Simulation summary

r²SCAN+rVV10 run on C12H32Au2Cl8N2O6 (P-1) finished: nearest neighbours (H–O) = 0.97 Å, nearest neighbours (N–H) = 1.03 Å, nearest neighbours (H–C) = 1.09 Å, nearest neighbours (C–O) = 1.41 Å, nearest neighbours (Au–Cl) = 2.29 Å
DFT-r2SCAN run on ordered Sr1.5Ca1.5Pd2 (Amm2) finished: nearest neighbours (Pd–Pd) = 2.78 Å, nearest neighbours (Ca–Pd) = 3.09 Å, nearest neighbours (Sr–Pd) = 3.09 Å